{"formula": "amorphous Si₁₂Se₈₈ (at.%)", "xc": "r2SCAN", "remark": "a learned potential made the glass", "total dielectric constant (electronic + ionic)": 6.954}
{"formula": "amorphous Y58Ta42 oxide", "xc": "r2SCAN", "remark": "a learned potential made the glass", "total dielectric constant (electronic + ionic)": 19.462}
{"formula": "amorphous SnO₂-ZnO-In₂O₃ (molar ratio 50.3:38:11.7)", "xc": "r2SCAN", "remark": "a learned potential made the glass", "total dielectric constant (electronic + ionic)": 16.298}
{"formula": "amorphous In70W16Zn14 oxide", "xc": "r2SCAN", "remark": "a learned potential made the glass", "total dielectric constant (electronic + ionic)": 17.028}
{"formula": "amorphous Al76Si19Zr5 oxide", "xc": "r2SCAN", "remark": "a learned potential made the glass", "total dielectric constant (electronic + ionic)": 8.377}
{"formula": "amorphous Al₂O₃–Ta₂O₅–SiO₂ (52.3 mol% Al₂O₃, 31.2 mol% Ta₂O₅, 16.5 mol% SiO₂)", "xc": "r2SCAN", "remark": "a learned potential made the glass", "total dielectric constant (electronic + ionic)": 9.485}
{"formula": "amorphous HfO₂–Al₂O₃–Nb₂O₅–PbO (54.3 mol% HfO₂, 20.5 mol% Al₂O₃, 11.9 mol% Nb₂O₅, 13.2 mol% PbO)", "xc": "r2SCAN", "remark": "a learned potential made the glass", "total dielectric constant (electronic + ionic)": 17.053}
{"formula": "amorphous N₄₀Si₆₀ (mass density 2.742 g cm⁻³)", "xc": "r2SCAN", "remark": "a learned potential made the glass", "total dielectric constant (electronic + ionic)": 13.043}